polar Pca2₁ orthorhombic Hf0.5Zr0.5O2, clamped to the polar phase's (101) plane at +3% biaxial strain, in its own lowest orientation, one quasi-random Hf16Zr16O64 cell
functional: PBEsol
remark: not checked against measurements
smallest pseudocubic lattice constant: 5.066 Å
intermediate-length cell edge in the pseudocubic setting: 5.185 Å
longest pseudocubic lattice constant: 5.261 Å

In-doped polar orthorhombic HfO2 (Pca2₁) with In on 6.25% of cation sites and charge-compensating vacancies on 1.56% of O sites, clamped to the polar phase's (001) plane at -2% biaxial strain, in its own lowest orientation, one quasi-random Hf30In2O63 cell
functional: r²SCAN+rVV10
remark: not checked against measurements
smallest pseudocubic lattice constant: 4.928 Å
intermediate-length cell edge in the pseudocubic setting: 5.127 Å
longest pseudocubic lattice constant: 5.254 Å

t-phase Hf0.5Zr0.5O2 (P42/nmc) doped with 6.25% Y (cation-site basis) and 3.12% Cl (anion-site basis), stress-free, one quasi-random Hf15Zr15Y2O62Cl2 cell
functional: r²SCAN+rVV10
remark: not checked against measurements; the tetragonal cell is distorted, and is tetragonal only on average
smallest pseudocubic lattice constant: 5.126 Å
intermediate-length cell edge in the pseudocubic setting: 5.129 Å
longest pseudocubic lattice constant: 5.266 Å

polar orthorhombic (Pca21) HfO2 with Ca on 6.25% of the cation sites and compensating vacancies on 3.12% of the O sites, clamped to the polar phase's (111) plane at +2% biaxial strain, in its own lowest orientation, one quasi-random Hf30Ca2O62 cell
functional: r²SCAN+rVV10
remark: not checked against measurements
smallest pseudocubic lattice constant: 5.065 Å
intermediate-length cell edge in the pseudocubic setting: 5.117 Å
longest pseudocubic lattice constant: 5.279 Å

Gd-doped polar orthorhombic ZrO2 (Pca2₁) with Gd on 12.5% of cation sites and charge-compensating vacancies on 3.12% of O sites, clamped to the polar phase's (001) plane at -2% biaxial strain, in its own lowest orientation, one quasi-random Zr28Gd4O62 cell
functional: LDA
remark: not checked against measurements
smallest pseudocubic lattice constant: 4.963 Å
intermediate-length cell edge in the pseudocubic setting: 5.124 Å
longest pseudocubic lattice constant: 5.275 Å

P21/c monoclinic phase of ZrO2 with La dopants on 9.38% of cation sites and V co-dopants on 9.38%, stress-free, one quasi-random Zr26La3V3O64 cell
functional: HSE06
remark: not checked against measurements
smallest pseudocubic lattice constant: 5.172 Å
intermediate-length cell edge in the pseudocubic setting: 5.194 Å
longest pseudocubic lattice constant: 5.422 Å

antipolar orthorhombic (Pbca) ZrO2 doped with 6.25 cat.% Pr, charge-compensated by oxygen vacancies on 1.56% of the O sites, stress-free, one quasi-random Zr30Pr2O63 cell
functional: LDA
remark: not checked against measurements
smallest pseudocubic lattice constant: 5.013 Å
intermediate-length cell edge in the pseudocubic setting: 5.069 Å
longest pseudocubic lattice constant: 5.232 Å

antipolar orthorhombic Pbca ZrO2, clamped to the polar phase's (101) plane at +3% biaxial strain, in its own lowest orientation
functional: r²SCAN+rVV10
remark: not checked against measurements
smallest pseudocubic lattice constant: 5.126 Å
intermediate-length cell edge in the pseudocubic setting: 5.171 Å
longest pseudocubic lattice constant: 5.213 Å

monoclinic (P21/c) HfO2 with C on 3.12% of the anion sites and compensating vacancies on 3.12% of the O sites, stress-free, Hf32C2O60 cell
functional: PBEsol
remark: not checked against measurements
smallest pseudocubic lattice constant: 5.121 Å
intermediate-length cell edge in the pseudocubic setting: 5.174 Å
longest pseudocubic lattice constant: 5.300 Å

Pbcn-phase Hf0.5Zr0.5O2 with Sc and Mo substituting 12.5% and 6.25% of the cations, respectively, stress-free, one quasi-random Hf13Zr13Sc4Mo2O64 cell
functional: PBEsol
remark: not checked against measurements
smallest pseudocubic lattice constant: 4.916 Å
intermediate-length cell edge in the pseudocubic setting: 5.185 Å
longest pseudocubic lattice constant: 5.700 Å

non-polar orthorhombic (Pbcn) Hf0.5Zr0.5O2 with Al on 6.25% of the cation sites and H on 3.12% of the anion sites, stress-free, one quasi-random Hf15Zr15Al2O62H2 cell
functional: r2SCAN
remark: not checked against measurements
smallest pseudocubic lattice constant: 4.931 Å
intermediate-length cell edge in the pseudocubic setting: 5.192 Å
longest pseudocubic lattice constant: 5.690 Å

monoclinic (P21/c) HfO2 with Se on 1.56% of the anion sites, stress-free, Hf32O63Se cell
functional: r2SCAN
remark: not checked against measurements
smallest pseudocubic lattice constant: 5.126 Å
intermediate-length cell edge in the pseudocubic setting: 5.225 Å
longest pseudocubic lattice constant: 5.267 Å

P21/c HfO2 with 6.25% of the cations replaced by Lu, charge-balanced by O vacancies at 1.56% site concentration, clamped to the polar phase's (111) plane at +2% biaxial strain, in its own lowest orientation, one quasi-random Hf30Lu2O63 cell
functional: PBEsol
remark: not checked against measurements
smallest pseudocubic lattice constant: 4.944 Å
intermediate-length cell edge in the pseudocubic setting: 5.110 Å
longest pseudocubic lattice constant: 5.308 Å

t-phase Hf0.5Zr0.5O2 (P42/nmc) doped with 6.25% Sc (cation-site basis) and 3.12% H (anion-site basis), stress-free, one quasi-random Hf15Zr15Sc2O62H2 cell
functional: LDA
remark: not checked against measurements
smallest pseudocubic lattice constant: 5.010 Å
intermediate-length cell edge in the pseudocubic setting: 5.011 Å
longest pseudocubic lattice constant: 5.093 Å

lanthanum and phosphorus co-doped HfO2, antipolar orthorhombic phase (Pbca), at 6.25% and 6.25% of cation sites, respectively, stress-free, one quasi-random Hf28La2P2O64 cell
functional: LDA
remark: not checked against measurements
smallest pseudocubic lattice constant: 5.044 Å
intermediate-length cell edge in the pseudocubic setting: 5.054 Å
longest pseudocubic lattice constant: 5.192 Å

antipolar orthorhombic (Pbca) Hf0.5Zr0.5O2 doped with 12.5 cat.% Al, charge-compensated by oxygen vacancies on 3.12% of the O sites, clamped to the polar phase's (111) plane at -2% biaxial strain, in its own lowest orientation, one quasi-random Hf14Zr14Al4O62 cell
functional: r²SCAN+rVV10
remark: not checked against measurements
smallest pseudocubic lattice constant: 4.953 Å
intermediate-length cell edge in the pseudocubic setting: 5.004 Å
longest pseudocubic lattice constant: 5.174 Å